DFT results

## bare Ru(0001), reaction [C9H15N2]* + Ru(EtCp)2 → EtCp* + [C9H15N2]Ru(EtCp)* (Ru(EtCp)2 = bis(ethylcyclopentadienyl)ruthenium) at a full inhibitor layer of 1,3-diisopropylimidazol-2-ylidene (bound by IiPr → C9H15N2* + ½ H2; 1.9 per nm²), 1.57 nm² cell, gas at 10 Pa
transition-state theory on r²SCAN+rVV10 results
remark: not checked against measurements; from a constrained structure, not a true saddle; with estimated vibrations
log10 of the prefactor of the reaction from the adsorbed state in s⁻¹ (250 °C): 12.8
log10 of the rate constant of the reaction from the adsorbed state in s⁻¹ (250 °C): -46.8

## clean (100) surface of TiN, RuO4 adsorbed on a full inhibitor layer of benzaldehyde (bound by benzaldehyde → benzaldehyde*; 2.2 per nm²), lateral cell area: 1.78 nm²
transition-state theory on rev-vdW-DF2//r²SCAN+rVV10 results
remark: not checked against measurements; its electronic state is in doubt; with estimated vibrations
Arrhenius activation energy of molecular desorption (250 °C): 5.39 eV
log10 of the rate constant of molecular desorption in s⁻¹ (150 °C): -46.4
log10 of the rate constant of molecular desorption in s⁻¹ (250 °C): -34.1
log10 of the rate constant of molecular desorption in s⁻¹ (350 °C): -25.8

## dimerized (100) face of Si0.5Ge0.5 (2×1 reconstruction, every dimer atom singly H-terminated), SiH3Cl adsorbed, lateral cell area: 1.22 nm²
r²SCAN+rVV10 results
remark: one random arrangement of the alloy
shortest distance from the molecule's Si to the surface's H: 2.77 Å

## bare Mo(110) slab, reaction [C4H9S]* + MoO2Cl2 → Cl* + [C4H9S]MoO2Cl* at a full inhibitor layer of butanethiol (bound by BuSH → C4H9S* + ½ H2; 5.9 per nm²), less one molecule per cell,, 10 Pa gas pressure, 1.54 nm² cell
transition-state theory on optB88-vdW//r²SCAN+rVV10 results
remark: not checked against measurements; from a constrained structure, not a true saddle; the adsorbed precursor is ionized, so this holds only at about one per cell; the top may be a constrained point on the way into the layer; the top of the way in, as none of the reaction's own was located; with estimated vibrations
log10 of the rate constant of the reaction from the adsorbed state in s⁻¹ (400 °C): 6.5

## bare W(110) slab, reaction [C8H17O3P]H* + HfCl4 → [C8H17O3P]HfCl3* + HCl at a full inhibitor layer of octylphosphonic acid (bound by OctPO3H2 → PC8H18O3* + ½ H2; 5.4 per nm²), less one molecule per cell,, 10 Pa gas pressure, 1.48 nm² cell
transition-state theory on rev-vdW-DF2//r²SCAN+rVV10 results
remark: not checked against measurements; from a constrained structure, not a true saddle; the final products' energy is unknown; the reference layer relaxed to a lower form; the top may be a constrained point on the way into the layer; with estimated vibrations
log10 of the net rate per site in s⁻¹, ignoring competing reactions (150 °C): -36.1
log10 of the net rate per site in s⁻¹, ignoring competing reactions (250 °C): -29.4
log10 of the net rate per site in s⁻¹, ignoring competing reactions (350 °C): -24.8

## amorphous HfO2 with 6.7 OH per nm², reaction O-H* + HfI4 → O-HfI3* + HI at a full inhibitor layer of (dimethylamino)trimethylsilane (bound by SiMe3(NMe2) + H* → SiC3H9* + C2H7N; 2.5 per nm²), less one molecule per cell,, 1.19 nm² cell, gas at 10 Pa
transition-state theory on optB88-vdW//r²SCAN+rVV10 results
remark: not checked against measurements; a higher saddle may lie on the way; a lower path may exist; from a constrained structure, not a true saddle; one patch of a glass that a learned potential made; the rate leaves out the wait in a deeper state, so may be far too fast; the top may be a constrained point on the way into the layer; with estimated vibrations
log10 of the net rate per site in s⁻¹, ignoring competing reactions (150 °C): 3.4

## bare Cu(111) slab, reaction Rh(acac)3 → Rh(acac)2* + acac* (Rh(acac)3 = tris(acetylacetonato)rhodium), lateral cell area: 1.48 nm²
r²SCAN+rVV10 results
remark: this method missed its lab check on barriers; a lower, reacted state exists
activation barrier (from the adsorbed state): 0.65 eV

## amorphous SiO2 with 4.1 OH per nm², tricarbonyl(trimethylenemethane)ruthenium adsorbed on a full inhibitor layer of (dimethylamino)dimethyl(3,3,3-trifluoropropyl)silane (bound by SiMe2(C2H4CF3)(NMe2) + H* → SiC5H10F3* + C2H7N; 2.1 per nm²), less one molecule per cell,, 1.45 nm² cell
transition-state theory on optB88-vdW//r²SCAN+rVV10 results
remark: not checked against measurements; one patch of a glass that a learned potential made; the slab has a lower form; with estimated vibrations
Arrhenius activation energy of molecular desorption (250 °C): 0.82 eV
log10 of the rate constant of molecular desorption in s⁻¹ (150 °C): 7.8
log10 of the rate constant of molecular desorption in s⁻¹ (250 °C): 9.7
log10 of the rate constant of molecular desorption in s⁻¹ (350 °C): 10.9

## amorphous MoO3 with 4.1 × 10¹⁴ OH/cm² (model of Mo native oxide), reaction Ru(tmm)(CO)3 → Ru(tmm)(CO)2* + CO (Ru(tmm)(CO)3 = tricarbonyl(trimethylenemethane)ruthenium) at a full inhibitor layer of butanethiol (bound by BuSH + OH* → C4H9S* + H2O; 4.1 per nm²), less one molecule per cell,, 10 Pa gas pressure, 1.46 nm² cell
transition-state theory on optB88-vdW//r²SCAN+rVV10 results
remark: not checked against measurements; from a constrained structure, not a true saddle; one patch of a glass that a learned potential made; with estimated vibrations
log10 of the rate constant of the reaction from the adsorbed state in s⁻¹ (250 °C): -6.4

## amorphous WO3 with 4.1 OH/nm² (model of the native oxide on W), tricarbonyl(trimethylenemethane)ruthenium adsorbed on a full inhibitor layer of 3-hexyne (bound by hexyne + H* → C6H11*; 2.7 per nm²), 10 Pa gas pressure, 1.46 nm² cell
transition-state theory on r²SCAN+rVV10 results
remark: not checked against measurements; one patch of a glass that a learned potential made; with estimated vibrations
log10 of the equilibrium fractional coverage by the intact molecule, ignoring reactions (250 °C): -7.8

## bare Co(0001) slab, reaction Ru(acac)2(CO)2 → C12H13O6Ru* + H* (by C-H scission; Ru(acac)2(CO)2 = bis(acetylacetonato)dicarbonylruthenium), 10 Pa gas pressure, 1.47 nm² cell
transition-state theory on rev-vdW-DF2//r²SCAN+rVV10 results
remark: this method missed its lab check on sticking probabilities; a higher saddle may lie on the way; an unconfirmed saddle; from a constrained structure, not a true saddle
log10 of the reverse rate constant in s⁻¹ (250 °C): 7.4
log10 of the reaction probability per collision (250 °C): 0.0

## NH2/NH-terminated amorphous Si3N4 (4.3 NH2/nm², 4.3 NH/nm²), reaction [C8H17O3P]H* + HfCp(NMe2)3 → [C8H17O3P]Hf(C5H5)(NMe2)2* + HNMe2 (HfCp(NMe2)3 = (cyclopentadienyl)tris(dimethylamido)hafnium) at a full inhibitor layer of octylphosphonic acid (bound by OctPO3H2 + NH2* → PC8H18O3* + NH3; 4.3 per nm²), less one molecule per cell,, 10 Pa gas pressure, 1.16 nm² cell
transition-state theory on HSE06-D3(BJ)//r²SCAN+rVV10 results
remark: not checked against measurements; its edge-sharing tetrahedra may be unusually reactive; one patch of a glass that a learned potential made; the reference layer relaxed to a lower form; the slab has a lower form; with estimated vibrations
Arrhenius activation energy of the reaction from the adsorbed state (250 °C): 1.88 eV
log10 of the rate constant of the reaction from the adsorbed state in s⁻¹ (250 °C): -9.2
log10 of the reverse rate constant in s⁻¹ (250 °C): -3.7
Arrhenius activation energy of desorption of the gaseous product (250 °C): 0.63 eV
log10 of the rate constant of desorption of the gaseous product in s⁻¹ (250 °C): 12.3
log10 of the reaction probability per collision (250 °C): -22.7

## hydroxylated wz-ZnO(0001) slab with a bridging OH surface density of 5.6 nm⁻², reaction Ru(EtCp)2 → Ru(EtCp)* + EtCp* (Ru(EtCp)2 = bis(ethylcyclopentadienyl)ruthenium) at a full inhibitor layer of butanethiol (bound by BuSH + OH* → C4H9S* + H2O; 5.5 per nm²), 10 Pa gas pressure, 1.44 nm² cell
transition-state theory on r²SCAN+rVV10 results
remark: not checked against measurements; from a constrained structure, not a true saddle; the final products' energy is unknown; the polar slab has an unscreened field; with estimated vibrations
log10 of the net rate per site in s⁻¹, ignoring competing reactions (150 °C): -114.0
log10 of the net rate per site in s⁻¹, ignoring competing reactions (250 °C): -92.4
log10 of the net rate per site in s⁻¹, ignoring competing reactions (350 °C): -77.6

## Si(100)(2×1) saturated with one OH/H pair per dimer (all OH on one side of the row), reaction O-H* + MoCl5 → O-MoCl4* + HCl, 10 Pa gas pressure, 1.18 nm² cell
transition-state theory on r²SCAN+rVV10 results
remark: this method missed its lab check on sticking probabilities; a lower, reacted state exists; other bonds change too
log10 of the reverse rate constant in s⁻¹ (250 °C): 11.0
log10 of the reaction probability per collision (250 °C): 0.0

## hydroxylated rutile SnO2(110) surface, terminal OH density 4.7 nm⁻² and bridging OH density 4.7 nm⁻², reaction O-H* + Hf(NMe2)4 → O-Hf(NMe2)3* + HNMe2 (Hf(NMe2)4 = tetrakis(dimethylamido)hafnium) at a full inhibitor layer of (dimethylamino)trimethylsilane (bound by SiMe3(NMe2) + H* → SiC3H9* + C2H7N; 2.3 per nm²), 10 Pa gas pressure, 1.29 nm² cell
transition-state theory on rev-vdW-DF2//r²SCAN+rVV10 results
remark: not checked against measurements; from a constrained structure, not a true saddle; may be too low, as electrons probably enter the slab's coarsely sampled conduction band; sensitive to the slab's thickness; with estimated vibrations
log10 of the rate constant of the reaction from the adsorbed state in s⁻¹ (250 °C): -15.3

## model ruthenium native oxide, disordered RuO2 on Ru(0001), OH density 3.8 per nm², H2O adsorbed on a full inhibitor layer of aniline (bound by aniline + OH* → C6H6N* + H2O; 3.8 per nm²), lateral cell area: 1.57 nm²
transition-state theory on r²SCAN+rVV10 results
remark: this method missed its lab check on layers' densities and losses; its electronic state is in doubt; one patch of a glass that a learned potential made
Arrhenius activation energy of molecular desorption (250 °C): 1.19 eV
log10 of the prefactor of molecular desorption in s⁻¹ (250 °C): 17.1
log10 of the rate constant of molecular desorption in s⁻¹ (150 °C): 3.0
log10 of the rate constant of molecular desorption in s⁻¹ (250 °C): 5.7
log10 of the rate constant of molecular desorption in s⁻¹ (350 °C): 7.5
log10 of the rate constant of molecular desorption in s⁻¹ (450 °C): 8.8

## hydrogen-terminated 4H-SiC(0001) surface with one H bonded to each topmost Si, bis(ethylbenzene)molybdenum adsorbed, lateral cell area: 0.98 nm²
r²SCAN+rVV10 results
remark: not checked against measurements; a structure isn't fully relaxed; crowded by its periodic images; on the hexagonally stacked one of this polytype's two terraces
molecular adsorption energy (negative if bound): -0.73 eV

## pristine Cu(100) compared to a-SiO2 with a surface OH density of 4.1 per nm², initial uptake of tricarbonyl(trimethylenemethane)ruthenium with no inhibitor, precursor partial pressure 10 Pa
transition-state theory on optB88-vdW//r²SCAN+rVV10 (no better than guessing on published processes) results
remark: r2SCAN+rVV10 missed its lab check on sticking probabilities; first steps on ideal surfaces, not a film's selectivity; one patch of a glass that a learned potential made; the reference surface relaxed to a lower form; the slab has a lower form; this approach missed its lab check on selectivity; uptake on Cu(100) may be too high
log10 of the uptake rate on Cu(100) over that on SiO2 (150 °C): 4.5

## distorted bare cubic TaN(100) surface, reaction Hf(NMe2)4 → C8H23HfN4* + H* (by C-H scission, on the surface's metal atoms; Hf(NMe2)4 = tetrakis(dimethylamido)hafnium) at a full inhibitor layer of aniline (bound by aniline → C6H6N* + ½ H2; 3.9 per nm²), lateral cell area: 1.54 nm²
r²SCAN+rVV10 results
remark: not checked against measurements; from a constrained structure, not a true saddle; its electronic state is in doubt; the ideal slab's distortion is peculiar to this cell
transition-state energy (relative to the separated reactants): 1.76 eV
activation barrier (from the adsorbed state): 2.58 eV
shift of the transition-state energy by the inhibitor (inhibited less uninhibited surface, each at its best site): 5.18 eV

## clean NiSi(010) (Pnma setting, b the shortest axis), reaction Hf(NMe2)4 → Hf(NMe2)3* + NMe2* (Hf(NMe2)4 = tetrakis(dimethylamido)hafnium) at a full inhibitor layer of butanethiol (bound by BuSH → C4H9S* + H*; 4.4 per nm²), less one molecule per cell,, 10 Pa gas pressure, 1.13 nm² cell
transition-state theory on r²SCAN+rVV10 results
remark: not checked against measurements; crowded by its periodic images; from a constrained structure, not a true saddle; the final products' energy is unknown; the reference layer relaxed to a lower form; the slab has a lower form; with estimated vibrations
log10 of the net rate per site in s⁻¹, ignoring competing reactions (150 °C): -44.6
log10 of the net rate per site in s⁻¹, ignoring competing reactions (250 °C): -37.4
log10 of the net rate per site in s⁻¹, ignoring competing reactions (350 °C): -32.5

## La2O3(0001) (hexagonal, hydroxylated, 10.0 OH/nm²), reaction [C6H6N]* + HfCl4 → Cl* + [C6H6N]HfCl3 at a full inhibitor layer of aniline (bound by aniline + OH* → C6H6N* + H2O; 3.3 per nm²), less one molecule per cell,, lateral cell area: 1.20 nm²
optB88-vdW//r²SCAN+rVV10 results
remark: not checked against measurements; in the adsorbed product the ligand only bridges to the surface; the slab has a lower form; the surface has many forms, and lower ones may exist
reaction energy (from the separated reactants to the adsorbed products): -1.57 eV